DFT results

r2SCAN-D4//ωB97X-D3(BJ) predicts that the reaction VS2(g) → VS(g) + S(g) (remark: not checked against measurements) has a bond cleavage energy at 0 K of 4.29 eV.
rev-vdW-DF2//r2SCAN+rVV10 gives the reaction O(surface) + 2 HF(g) → 2 F(surface) + H2O(g) on α-cristobalite SiO2(101) precovered with 4.9 F/nm², with 1.8 O/nm² each then replaced by 2 F (in-plane supercell area: 1.63 nm2) (remark: not checked against measurements) an integral reaction energy at this coverage, averaged from zero coverage of -0.64 eV and an interval-averaged reaction energy (coverage from 1.2/nm² to the current coverage) of -0.44 eV.
r2SCAN on HSE06 geometries predicts that a fluorine–vacancy defect pair (F_O–V_Si) in sinoite (disilicon dinitride oxide) (charge -1, spin 1, about C1 symmetry, nucleus: F with 1 Si at 1.58 Å, part of the defect, 3.01 Å from the atom with the most spin) has an integrated spin magnetization in the atom's Voronoi volume of 0.000 electrons.
LAK + Boltzmann transport with a constant mean free path predicts that Ni12Lu2P7 in P-6 (r²SCAN geometry) (remark: the same calculation in r2SCAN missed its lab check; so anisotropic that a polycrystal's value can lie far from the mean) has an apparent charge-carrier density from the modulus of the mean Hall constant at 295 K of 1.44 ×10²² cm⁻³ and a μH/λ at 295 K (mean free path λ in nm) of 1.54 cm²/Vs.
harmonic transition-state theory on optB88-vdW//rev-vdW-DF2 predicts that the surface reaction P2* → 2 P* over the Al-terminated (110) plane of Al3Ta (remark: the same calculation in rev-vdW-DF2 missed its lab check on barriers; the barrier may be too low, as DFT didn't follow the whole path) has a lg(k_fwd/s⁻¹) at 200 °C of 0.5, a lg(k_fwd/s⁻¹) at 300 °C of 2.7, a lg(k_fwd/s⁻¹) at 400 °C of 4.3 and a log10 of the reverse reaction rate per site in s⁻¹ at unit coverages and 300 °C of 4.2.
r²SCAN predicts that a gallium–nitrogen defect pair (Ga_Al–N_O) in α-aluminum oxide in R-3c (charge -1, atom: N with 3 Al at 1.82 to 1.90 Å and 1 Ga at 1.83 Å, part of the defect) has a N Bader charge q (ground state) of -2.11 e.
scalar-relativistic Hartree-Fock gives an isolated pair of neutral Be and K atoms (lowest electronic state found, relative to the separate atoms) (remark: not checked against measurements) an interaction energy at a separation of 0.7 Å of 105.2 eV, an interaction energy at a separation of 0.8 Å of 71.53 eV, an interaction energy at a separation of 0.9 Å of 48.20 eV, an interaction energy at a separation of 1 Å of 32.67 eV, an interaction energy at a separation of 1.1 Å of 22.42 eV and an interaction energy at a separation of 1.2 Å of 15.73 eV.
r2SCAN+rVV10 predicts that MoCl5 adsorbed on a full inhibitor layer of acetic acid (bound by AcOH → C2H3O2* + ½ H2; 5.6 per nm²) on clean TiN(100) surface (1.78 nm² periodic slab model) (remark: not checked against measurements; the adsorbed precursor is ionized, so this holds only at about one per cell) has a molecular adsorption energy, E(surface + molecule) − E(surface) − E(molecule) of -2.05 eV.
binary-encounter-Bethe (BEB) theory on Hartree-Fock orbitals with an ωB97M-V threshold gives gaseous Hguan (name: N,N'-diisopropyl-N'',N''-dimethylguanidine) (remark: not checked against measurements) a total electron ionization cross section at 8 eV of 0.00713 Å², a total electron ionization cross section at 10 eV of 0.379 Å², a total electron ionization cross section at 12 eV of 1.07 Å², a total electron ionization cross section at 15 eV of 3.00 Å², a total electron ionization cross section at 20 eV of 8.95 Å² and a total electron ionization cross section at 30 eV of 18.4 Å².
LAK on r2SCAN geometries predicts that interstitial H (charge 0; as H on metal; nearest metals Zn at 1.8 Å, Zn at 1.9 Å, Zn at 2.6 Å, Ga at 2.6 Å and Zn at 3.0 Å) in amorphous In-Ga-Zn oxide (In:Ga:Zn = 2:1:3) (remark: not checked against measurements; a learned potential made the glass; the structure isn't a minimum in HSE06; this form is never the stable one in HSE06) has an overall ESR hyperfine broadening from In, Ga and H nuclei (standard deviation σ) of 17.0 mT, a residual In, Ga and H hyperfine-induced ESR width without the dominant nucleus (SD of the full spectrum about its centre) of 3.9 mT and a PR_spin (fraction of cell, ≈160 atoms) of 0.041.
DLPNO-CCSD(T)/CBS//B3LYP-D4 plus ωB97M-V/SMD solvation predicts that HF attack on a Si(OH)3-OSi(OH)3 cluster representing SiO2 with Si–O bond rupture in aqueous medium (microsolvated by 3 extra waters, 1 mol/L etchant, associative route) (remark: this method missed its lab check) has a ΔG‡ at 25 °C (maximum rise in G from the reactants or any prior minimum) of 71.1 kJ/mol and a log10 of the Eyring rate constant per bond (s⁻¹) at 25 °C and 1 M etchant of 0.3.
r2SCAN+rVV10 predicts that (diisopropylamino)silane adsorbed on a full inhibitor layer of butanethiol (bound by BuSH → C4H9* + S* + ½ H2; 2.7 per nm²) on bare W(110) slab (1.48 nm² periodic slab model) (remark: the inhibitors move aside, over an unknown barrier) has a nearest-neighbor distance from the molecule's H to surface W of 1.77 Å, a nearest-neighbor distance from the molecule's Si to surface W of 2.46 Å, a vertical position of the precursor's Si atom relative to the topmost non-hydrogen atom of the unperturbed layer, positive above of -2.6 Å and a sum of the Bader net atomic charges over the adsorbed molecule of -0.65 e.
rev-vdW-DF2 predicts that the reaction ZrCl4* → ZrCl3* + Cl* on Si-terminated ZrSi2(021) (axes c < a < b) (remark: the barrier may be too low, as DFT didn't follow the whole path) has a Zr-Cl separation at the saddle point for the dissociating bond of 3.19 Å, a ν_imag of the transition state (magnitude, slab frozen) of 18 1/cm, a net adsorbate charge at the transition state from Bader analysis of -0.63 e and a zero-point vibrational energy correction to the forward reaction barrier of -0.01 eV.
r2SCAN+rVV10 predicts that Si0.5Ge0.5(100)-(2×1), with one H on each dimer atom, after adsorbing 3.3 HF per nm² (in-plane supercell area: 1.23 nm2) (remark: a rebuilt layer, which a real surface needn't reach; one random arrangement of the alloy) has a mean Bader charge of added F bonded to 1 Si of -0.87 e and a mean F-Si bond length for added fluorine bonded to 1 Si of 1.590 Å.
ωB97M-V//ωB97X-D3(BJ) predicts that gaseous Mg(OH)(OMe) (name: hydroxo(methoxo)magnesium) (remark: not checked against measurements) has a vertical ionization potential of 9.69 eV, an AIE of 9.22 eV, an adiabatic electron affinity of 0.23 eV and a vertical electron detachment energy of the anion of 0.82 eV.
r²SCAN gives the Al_Ru-C_i pair in ruthenium metal (Ru) in P63/mmc (cell with 96 lattice sites, defect–defect distance 4.51 Å, 1 bridging host atom, C 6-fold coordinated to Ru) a minimum C-Ru distance of 1.97 Å.
HSE gives S on O's site in InGaZnO4 in P2/m (Ga and Zn ordered in rows, charge +1, spin 1/2, on the O site with 2 Ga and 2 Zn at a mean 2.03 Å, about Cs symmetry, nucleus: O with 1 Ga at 1.87 Å and 2 Zn at 1.99 to 2.00 Å, 2.78 Å from the atom with the most spin, mean of 2 alike) (remark: this charge is never the stable one) a ¹⁷O principal hyperfine coupling constant (smallest in magnitude) of -13.5 MHz, a principal component of A(¹⁷O) with the second-largest magnitude of -13.7 MHz, a ¹⁷O principal hyperfine coupling constant (largest in magnitude) of -60.7 MHz and a core-polarisation term of the isotropic ¹⁷O HFCC of 13.1 MHz.
optB88-vdW//rev-vdW-DF2 gives O adatoms on the Si-terminated (011) surface of MnP-type RhSi (axes b < a < c) (periodic surface cell of 1.58 square nanometres) (remark: not checked against measurements; lies above a mixture of thinner and denser layers in rev-vdW-DF2) an E_f per adsorbate at 2.5 nm⁻² (average, referenced to O2(g)) of -2.38 eV.
r2SCAN ΔSCF on HSE06 geometries predicts that an In atom (bonded to 1 H at 1.74 Å, 1 O at 2.14 Å and 2 P at 2.56 to 2.63 Å; 0.5 Å into the InP from the interface) in a stack of Al2O3 on In-terminated InP(001) (remark: atoms' shifts narrowly missed their lab check; one small model of the interface) has a ΔEB(In 3d) referenced to the average line position inside the InP of -0.29 eV.
transition-state theory on ωB97M(2)//PBE0-D3(BJ) gives the gas-phase reaction SiHMe(OEt)2 + HF → SiHMeF(OEt) + EtOH (remark: not checked against measurements; the barrier from the reactants' complex may be much higher) a base-10 logarithm of the per-molecule reaction rate in s⁻¹ at 200 °C and p(co-reactant) = 100 Pa of -3.6, a base-10 logarithm of the per-molecule reaction rate in s⁻¹ at 300 °C and p(co-reactant) = 100 Pa of -2.6 and a base-10 logarithm of the per-molecule reaction rate in s⁻¹ at 400 °C and p(co-reactant) = 100 Pa of -1.9.
ωB97M-V/C-PCM//B3LYP-D4 gives the wet-etch reaction in which aqueous OH⁻ breaks the Si-Si bond of silicon modeled as a SiH2(OH)-SiF3 cluster (extra explicit waters: 3, etchant: 1 M, mechanism: direct (no adduct), path: alternative to the lowest found) (remark: this method missed its lab check) a ΔG‡ at 25 °C (maximum rise in G from the reactants or any prior minimum) of 52.8 kJ/mol.
HSE gives interstitial B in 4H-SiC in P63mc (net spin 1 μB at charge 0 and 0 μB at charge -1) (remark: one charge is never the lowest (negative U); such energies were too low in their lab check) a vertical defect-to-conduction-band transition energy, initial charge -1 of 1.59 eV and a vertical luminescence energy for valence-band hole capture, initial defect charge -1 of 1.55 eV.
r2SCAN (VASP) gives interstitial N at the coherent twin boundary on (111) in Al in Fm-3m (remark: not checked against measurements) an E_seg at the most favorable fault site, negative for attraction to the fault of -0.017 eV.
transition-state theory on r2SCAN+rVV10 gives one Kr atom in HfO2 glass (at the bottleneck of one simulation cell, centered 1.18 Å from the nearest atom of the unperturbed glass, shortest guest–host contact Kr···O 2.43 Å) (remark: not checked against measurements; a learned potential made the glass; bonds of the glass change; the gas only turns or shifts at the saddle; the barrier is only a lower bound for its path; a lower path may be missing; uncertain by an order of magnitude or more; a real film may be far more permeable) a log10 P at 25 °C for that cell (dilute-gas permeability P in mol/(m·s·Pa)) of -138.9, a log10 P at 200 °C for that cell (dilute-gas permeability P in mol/(m·s·Pa)) of -92.9 and a log10 P at 400 °C for that cell (dilute-gas permeability P in mol/(m·s·Pa)) of -69.7.